Task: estimate the PBEsol on HSE06 geometries result for a vacancy–vacancy defect pair (V_Ga–V_As) in zinc-blende GaAs in F-43m (charge -1, spin 1/2, about Cs symmetry, nucleus: As with 4 Ga at 2.45 to 2.46 Å, 6.21 Å from the atom with the most spin, mean of 2 alike) (remark: this charge is never the stable one; the isotropic part lacks core polarization; in a test radical the isotropic part was over 25% off the all-electron value).
Answer: isotropic part of the ⁷⁵As hyperfine interaction 28.1 MHz and b(⁷⁵As) (anisotropic hf term, A∥ = a + 2b) 4.53 MHz

Q: What does PBEsol on HSE06 geometries give for Al on Si's site next to As on Si's site in alpha-quartz SiO2 in P3221 (charge -1, spin 1/2, about C1 symmetry, nucleus: As with 4 O at 1.69 to 1.85 Å, part of the defect and with the most spin) (remark: this charge is never the stable one; the isotropic part lacks core polarization; in a test radical the isotropic part was over 25% off the all-electron value)?
A: The isotropic part of the ⁷⁵As hyperfine interaction is 3824 MHz and the b(⁷⁵As) (anisotropic hf term, A∥ = a + 2b) is 75.2 MHz.